crystal	symmetry	case	method	remark	electron affinity [eV]
GaS	-	sheet	DFT (PBEsol)	-	3.80
(110) cubic SrCl2 surface	-	thickness t = 17.1 Å	r2SCAN meta-GGA	-	1.12
(11-20) InGaAsSb surface	R3m	thickness t = 4.3 Å	WC	-	3.53
(11-20) CdZnSe2 surface	R3m	thickness t = 4.2 Å	rSCAN	-	3.70
Sb2Te3	R-3m	sheet, 1-layer	revPBE+D3(BJ)	-	3.28
(100) NaZnSb surface	P4/nmm	thickness t = 8.8 Å	DFT (PBEsol)	-	3.27
(110) AgPAsI surface	Pmm2	thickness t = 5.5 Å	DFT-LDA	-	4.77
HfZrSe4	C2/m	sheet, 1-layer	HSE06@PBE	-	4.72
SnSSe	P2/m	sheet, number of layers: 3	PBEsol+D3	-	5.23
alpha-quartz GeO2	P3221	(0001) surface, 9.6 Å film	MS2	-	4.64
InSb	-	(110) film, about 9 Å thick, with As for the outermost Sb	PBEsol+D3	-	4.10
InGa3Se4	-	sheet	PBEsol+D3	doubtful	3.89